First-principles data

Cs2LiSrCl5 in Cmc21 by r²SCAN+rVV10 shifted to the HSE06 gap => photon energy hν at the 1 per micron onset of direct absorption 6.49 eV, theoretical absorption onset relative to the band gap 0.13 eV, photon energy hν at the 10 per micron onset of direct absorption 7.43 eV, direct absorption coefficient at 589 nm 0.00 per μm, limiting efficiency of a 0.5-micrometre-thick solar cell based on the direct absorption spectrum 0.0 %
LaBiSnO6 in P-31c by r²SCAN shifted to the HSE06 gap => photon energy hν at the 1 per micron onset of direct absorption 3.89 eV, theoretical absorption onset relative to the band gap 0.28 eV, photon energy hν at the 10 per micron onset of direct absorption 4.28 eV, direct absorption coefficient at 589 nm 0.00 per μm, limiting efficiency of a 0.5-micrometre-thick solar cell based on the direct absorption spectrum 0.2 %
C6H4CuN2O10 in #15 by r²SCAN+rVV10 shifted to the HSE06 gap => photon energy hν at the 1 per micron onset of direct absorption 3.05 eV, theoretical absorption onset relative to the band gap 0.08 eV, photon energy hν at the 10 per micron onset of direct absorption 4.02 eV, direct absorption coefficient at 589 nm 0.00 per μm, limiting efficiency of a 0.5-micrometre-thick solar cell based on the direct absorption spectrum 3.0 %
C22H26CuF6N6O2Si in P-1 by r²SCAN+rVV10 shifted to the HSE06 gap => photon energy hν at the 1 per micron onset of direct absorption 4.37 eV, theoretical absorption onset relative to the band gap 1.01 eV, photon energy hν at the 10 per micron onset of direct absorption 4.57 eV, direct absorption coefficient at 589 nm 0.00 per μm, limiting efficiency of a 0.5-micrometre-thick solar cell based on the direct absorption spectrum 0.3 %
HO24P7Ta2Tl2 in #11 by r²SCAN shifted to the HSE06 gap => photon energy hν at the 1 per micron onset of direct absorption 4.49 eV, theoretical absorption onset relative to the band gap 0.19 eV, photon energy hν at the 10 per micron onset of direct absorption 5.29 eV, direct absorption coefficient at 589 nm 0.00 per μm, limiting efficiency of a 0.5-micrometre-thick solar cell based on the direct absorption spectrum 0.0 %
C22H16N2O12 in #2 by r²SCAN+rVV10 shifted to the HSE06 gap => photon energy hν at the 1 per micron onset of direct absorption 4.44 eV, theoretical absorption onset relative to the band gap 0.19 eV, photon energy hν at the 10 per micron onset of direct absorption 4.84 eV, direct absorption coefficient at 589 nm 0.00 per μm, limiting efficiency of a 0.5-micrometre-thick solar cell based on the direct absorption spectrum 0.0 %
α'-O4SiSr2 by r²SCAN shifted to the HSE06 gap => photon energy hν at the 1 per micron onset of direct absorption 6.74 eV, theoretical absorption onset relative to the band gap 0.50 eV, photon energy hν at the 10 per micron onset of direct absorption 7.47 eV, direct absorption coefficient at 589 nm 0.00 per μm, limiting efficiency of a 0.5-micrometre-thick solar cell based on the direct absorption spectrum 0.0 %
Gd3Al4CmO12 in #6 by r²SCAN shifted to the HSE06 gap => photon energy hν at the 1 per micron onset of direct absorption 6.34 eV, theoretical absorption onset relative to the band gap 0.08 eV, photon energy hν at the 10 per micron onset of direct absorption 7.40 eV, direct absorption coefficient at 589 nm 0.00 per μm, limiting efficiency of a 0.5-micrometre-thick solar cell based on the direct absorption spectrum 0.0 %
Ag2AlAuF6 in #12 by r²SCAN shifted to the HSE06 gap => photon energy hν at the 1 per micron onset of direct absorption 3.24 eV, theoretical absorption onset relative to the band gap 0.22 eV, photon energy hν at the 10 per micron onset of direct absorption 3.70 eV, direct absorption coefficient at 589 nm 0.00 per μm, limiting efficiency of a 0.5-micrometre-thick solar cell based on the direct absorption spectrum 2.5 %
KC3O5N4H in #2 by r²SCAN shifted to the HSE06 gap => photon energy hν at the 1 per micron onset of direct absorption 3.85 eV, theoretical absorption onset relative to the band gap 0.00 eV, photon energy hν at the 10 per micron onset of direct absorption 3.86 eV, direct absorption coefficient at 589 nm 0.00 per μm, limiting efficiency of a 0.5-micrometre-thick solar cell based on the direct absorption spectrum 0.2 %
SZn in #156 by r²SCAN shifted to the HSE06 gap => photon energy hν at the 1 per micron onset of direct absorption 3.41 eV, theoretical absorption onset relative to the band gap 0.03 eV, photon energy hν at the 10 per micron onset of direct absorption 4.59 eV, direct absorption coefficient at 589 nm 0.00 per μm, limiting efficiency of a 0.5-micrometre-thick solar cell based on the direct absorption spectrum 1.6 %
TlAlGeO4 in P31c by r²SCAN shifted to the HSE06 gap => photon energy hν at the 1 per micron onset of direct absorption 5.34 eV, theoretical absorption onset relative to the band gap 0.10 eV, photon energy hν at the 10 per micron onset of direct absorption 5.47 eV, direct absorption coefficient at 589 nm 0.00 per μm, limiting efficiency of a 0.5-micrometre-thick solar cell based on the direct absorption spectrum 0.0 %